{"compound": "tetragonal CuAu2SbSe4", "space_group": "I-42m", "method": "PBEsol", "mean atomic volume [Å³/atom]": 24.9}